## interstitial H in a non-crystalline In-Ga-Sn mixed oxide (In:Ga:Sn = 4:1:1 by moles of metal), sample #5 (155 atoms), Fermi level at the CBM, relative to ½H2
HSE results
remark: a learned potential made the glass; not checked against measurements; includes a lasting rearrangement of the glass
formation energy at the most stable site (charge -1, as a hydroxyl beside two trapped electrons): 0.67 eV

## interstitial H in amorphous In-Sn-O with an In/Sn atomic ratio of 9/1, sample #4 (153 atoms), Fermi level at the CBM, relative to ½H2
r²SCAN results
remark: a learned potential made the glass; not checked against measurements; includes a lasting rearrangement of the glass
formation energy at the most stable site (charge -1, as a hydroxyl beside two trapped electrons): 0.94 eV